Simulation summary

strontium hexafluoroplumbate in P312 by r²SCAN (remark: doubtful: two programs disagree under PBEsol) → length of lattice vector a 5.518 angstrom
SiIn in Amm2 by PBEsol → average volume per atom 20.8 A^3/atom
WTiTa2C2 in P3m1 by PBEsol → N(E) within ~0.2 eV of EF 0.238 states/eV per atom, free-carrier plasma energy averaged over all directions 1.786 eV, free-carrier plasma energy in the ab plane 1.959 eV, Drude plasma frequency for light polarized along c 1.376 eV, orientation-averaged ρλ product 47.12 10⁻¹⁶ Ω m², ρ0λ within the basal plane 40.26 10⁻¹⁶ Ω m²
barium disulfide in I4/mcm by PBEsol → heat of formation -1.47 eV atom⁻¹
Ag2Al2S2TeSe in P1 by PET-OMAD-S (machine-learned potential) → bulk modulus 58 GPa
CuNiRu in I4mm by PBEsol → N(E) within ~0.2 eV of EF 1.234 states/eV per atom, mean magnitude of the group velocity on the Fermi surface 2.835 10⁵ m/s, Hill-averaged shear modulus GH 94.91 GPa, Young's modulus E in the Hill approximation 250.6 GPa, C11 356.9 GPa, C12 170.1 GPa
YLuCo2C2 in Fmmm by r²SCAN → mass density 7.650 g/cc, mean nearest-neighbour distance 2.023 angstrom, length of lattice vector a 7.224 angstrom, unit-cell parameter b 7.224 angstrom, lattice parameter c 13.50 angstrom, mean Y–neighbor distance (4 nearest neighbors) 2.489 angstrom
SnNb3S8 in P-3m1 by PBEsol → calculated band gap Eg 0.00 eV